First-principles data

orthorhombic ZrP2O7 (space group Pnnm); r²SCAN; pressure coefficient of the band gap dE_g/dP 48.9 meV/GPa; computed derivative of the band gap with respect to ln V -7.40 eV; computed direct band gap deformation potential ∂Eg,dir/∂ln V -7.40 eV; bulk modulus 151 GPa; vs experimental value: ZrP2O7 (Pa-3): bulk modulus = 60 GPa (ceramic, about 96% dense, pressureless sintered)